ωB97X-D3(BJ) predicts that the reactant complex of the gas-phase abstraction Mo(PhEt)2 + H → Mo(cyclo[C(CHCH3)CHCHCHCHCH])(PhEt) + H2 (doublet; PhEt: ethylbenzene) has an entropy at 298 K and 1 bar relative to the separated reactants of -61.8 J/(mol K), a total Hirshfeld charge on the first reactant's atoms of -0.02 e and a net spin population on the first reactant's atoms of 0.04. rev-vdW-DF2 gives 3C-SiC (F-43m) an energy of a R3m structure above this one of 0.000 eV/atom and an energy of a P63mc structure above this one of 0.000 eV/atom.